Calculations on 2H-WS2 (P63/mmc) with a substitutional Sb_S density of 7.7×10²⁰ cm⁻³ (2.08% of the S sublattice) (bulk layered crystal, periodic array of neutral dopants, at the undoped r2SCAN+rVV10 lattice, no spin-orbit coupling) with LAK on r2SCAN+rVV10 geometries (remark: the same calculation in HSE06 missed its lab check) yield an optical effective mass of the holes of 0.890 m_e and a unscreened plasma energy of 1.09 eV. Calculations on GaAs (F-43m) with a substitutional tin concentration of 1.4×10²¹ cm⁻³ (6.25% of the arsenic sublattice) (periodic array of neutral dopants, at the undoped r2SCAN lattice, no spin-orbit coupling) with DFT-r2SCAN (remark: the same calculation in HSE06 missed its lab check; the mass is rough, as the band is strongly mixed) yield an optical effective mass of the holes of 0.425 m_e and a unscreened plasma energy of 2.11 eV.